First-principles data

Calculations on the neutral Va<sub>V</sub> defect in ordered Hf<sub>0.5</sub>Zr<sub>0.5</sub>V<sub>2</sub> (F-43m, #216) (relative to the pure elements, supercell of 24 atoms) with r²SCAN yield an energy of formation of 1.92 eV.
Calculations on the neutral Vac<sub>Ni</sub> defect in CaNi<sub>3</sub>O<sub>4</sub> (Pm-3n, #223) (relative to the pure elements, supercell of 32 atoms) with r2SCAN+rVV10 yield an energy of formation of 1.74 eV.
With GGA-PBEsol, we obtain for the neutral Vac<sub>Cl</sub> defect in LiAgCl<sub>2</sub> (I-42d, #122) (relative to the pure elements, supercell of 32 atoms) an energy of formation of 3.32 eV.
With GGA-PBEsol, we obtain for the neutral C<sub>i</sub> defect in CrNi<sub>7</sub> (Fm-3m, #225) (supercell of 32 atoms, under nickel-rich conditions) an energy of formation of 0.45 eV.
With HSE, we obtain for the neutral Vac<sub>Si</sub> defect (site 3 of 3) in La<sub>2</sub>Rh<sub>3</sub>GaSi<sub>4</sub> (P-4m2, #115) (relative to the pure elements, supercell of 30 atoms) (remark: doubtful: it includes the strain energy of another functional's geometry) an energy of formation of 2.31 eV.
With SOGGA, we obtain for a neutral Cd-on-Mg antisite in MgCdS2 (Pmc21) (32-atom cell, from the pure elements) (remark: doubtful: it includes the strain energy of another functional's geometry) an energy of formation of 1.49 eV.
Calculations on the neutral Vac<sub>C</sub> defect (next to 6 Mo) in NbMo<sub>3</sub>Al<sub>2</sub>C<sub>2</sub> (P3m1, #156) (relative to the pure elements, supercell of 32 atoms) with revTPSS (remark: doubtful: it includes the strain energy of another functional's geometry) yield an energy of formation of 0.44 eV.
With MACE-MPA-0+D3(BJ) (machine-learned potential), we obtain for the neutral Vac<sub>Gd</sub> defect (8-fold site) in Gd<sub>3</sub>BiO<sub>7</sub> (Cmcm, #63) (relative to the pure elements, supercell of 44 atoms) an energy of formation of 12.51 eV.
Calculations on the neutral W<sub>Mo</sub> defect in ordered W<sub>0.5</sub>Mo<sub>0.5</sub>Al (P4mm, #99) (relative to the pure elements, supercell of 32 atoms) with r²SCAN yield an energy of formation of 0.27 eV.
Calculations on the neutral Bi<sub>In</sub> defect in RbInBiH (R3m, #160) (relative to the pure elements, supercell of 32 atoms) with r²SCAN (remark: doubtful) yield an energy of formation of 1.32 eV.
With r²SCAN, we obtain for the neutral Vac<sub>Zn</sub> defect (site 3 of 4) in ordered Hf<sub>0.25</sub>Ti<sub>0.75</sub>Zn<sub>2</sub> (P3m1, #156) (relative to the pure elements, supercell of 36 atoms) an energy of formation of 1.78 eV.
Calculations on a neutral O vacancy (site 5 of 5) in H4MnPO5F (P-1) (24-atom cell, from the pure elements) with rVV10 yield an energy of formation of 4.11 eV.
Calculations on the neutral Vac<sub>Al</sub> defect (next to 8 Al and 4 Ti) in TiAgAl<sub>2</sub> (P4mm, #99) (relative to the pure elements, supercell of 32 atoms) with r²SCAN yield an energy of formation of 1.70 eV.
Calculations on the neutral Vac<sub>O</sub> defect (site 2 of 5) in MgCrO<sub>4</sub> (C2/m, #12) (relative to the pure elements, supercell of 24 atoms) with TM (remark: doubtful: it includes the strain energy of another functional's geometry) yield an energy of formation of 3.43 eV.
With r2SCAN+SOC, we obtain for the neutral Ga<sub>Zn</sub> defect (4-fold site) in Sr<sub>2</sub>Pt<sub>4</sub>Zn<sub>3</sub>Ga (P-4m2, #115) (relative to the pure elements, supercell of 30 atoms) (remark: doubtful: it includes the strain energy of another functional's geometry) an energy of formation of -0.35 eV.
With r²SCAN, we obtain for the neutral Sn<sub>Si</sub> defect (site 3 of 4) in ordered Sn<sub>0.0625</sub>Si<sub>0.4375</sub>Ge<sub>0.5</sub> (Amm2, #38) (relative to the pure elements, supercell of 48 atoms) an energy of formation of 0.14 eV.